Calculated properties

| Formula | Space group | System | Functional | Result |
|---|---|---|---|---|
| rhombohedral Ti₄GeN₃ | R3̄m, rhombohedral | - | PBEsol | computed E_g 0.00 eV |
| FeCoBe4 | F-43m | - | r²SCAN | density 4.86 g/cm³; energy relative to the most stable decomposition products 2 meV atom⁻¹; E_coh per atom 4.32 eV/atom; DOS at the Fermi level 0.35 per eV per atom |
| monoclinic ordered Cs₀.₅Na₀.₅Sn₀.₂₅Si₂.₇₅As₂.₅P₀.₅ | Pm, monoclinic | - | r²SCAN | V/N 27.9 Å3/atom |
| antiperovskite Ni₃InN | - | (100) face, slab: large | BEEF-vdW, on RPBE's structures | ΔE_ads of H* (DFT, BEEF-vdW) -0.20 eV |
| tetragonal TiHgGa₂ | P4/mmm, tetragonal | (101) face | r²SCAN | vacuum work function 4.33 eV |
| orthorhombic Ti₅B₆ | Cmmm, orthorhombic | - | r²SCAN | V/N 10.0 Å3/atom |
| orthorhombic NiCuSb₂ | Pmma, orthorhombic | (012) face, no spin | r²SCAN | surface energy per unit area 0.67 J/m² |
| monoclinic KInGe₄Se₆S₄ | C2, monoclinic | - | the study of doping limits (r2SCAN+rVV10, against HSE06's band edges) | E_C − E_F at the n-type doping limit 1.18 eV |
| cubic Cs₂NaGdH₆ | Fm3̄m, cubic | - | r²SCAN | V/N 20.1 Å3/atom |
| rhombohedral Cs₂Ni₂C₆O₁₅ | R3̄c, rhombohedral | - | r2SCAN+U | density 3.21 g/cm³ |
| hexagonal Cs₄Nb₄Mo₃O₁₄ | P6̄, hexagonal | - | r²SCAN | enthalpy of formation -2.39 eV/atom |
| hexagonal Zr₃CN₂ | P6₃/mmc, hexagonal | - | r²SCAN | bulk modulus B_0 252 GPa |
| orthorhombic V₃Rh₂B₄ | Immm, orthorhombic | (010) face | RPBE | O adsorption energy (RPBE) 0.56 eV; ΔE_ads(CO) at the RPBE level -1.62 eV; energy of adsorption of O minus that of CO using the Hammer–Hansen–Nørskov revised PBE (RPBE) functional 2.18 eV |
| cubic CsSnCl₃ | - | - | r²SCAN | enthalpy of formation -1.64 eV/atom |
| Ni3Zn2B | P4132 | (110) surface, slab: large | r²SCAN | meta-GGA (r2SCAN) adsorption energy for *H -0.63 eV |
| tetragonal Li₃Sc₂Ir₃ | P4/mmm, tetragonal | - | r²SCAN | bulk modulus B_0 76 GPa |
| tetragonal ordered Hf₀.₅Zr₀.₅CuSn₄Sb₂ | I4/mmm, tetragonal | - | r²SCAN | density 7.71 g/cm³; E_coh per atom 3.50 eV/atom; DOS at the Fermi level 0.497 per eV per atom |
| tetragonal Pd₆GaSb | P4/mmm, tetragonal | (001) face | r²SCAN | surface energy per unit area 1.54 J/m² |
| tetragonal Ta₈InTe | P4/mmm, tetragonal | - | r2SCAN+rVV10 | magnetic moment per atom 0.00 μ_B/atom |
| Sr3CaTa2O9 | P21/c | (010) surface | r²SCAN | surface energy per unit area 1.26 J/m² |
| monoclinic ordered K₁.₅Na₀.₅RuO₄ | C2/c, monoclinic | (100) face | r²SCAN | surface energy per unit area 0.37 J/m² |
| rhombohedral Sr₃As₂O₆ | R3̄m, rhombohedral | - | r²SCAN | magnetic moment per atom 0.00 μ_B/atom |
| tetragonal RaCuO₂ | P4₂/mmc, tetragonal | - | r2SCAN+U | magnetic moment per atom 0.00 μ_B/atom |
| rhombohedral DyZnAsO | R3̄m, rhombohedral | - | the study of doping limits (r2SCAN, against HSE06's band edges) | p-type dopability limit above the valence band edge -1.08 eV; E_C − E_F at the n-type doping limit 0.57 eV |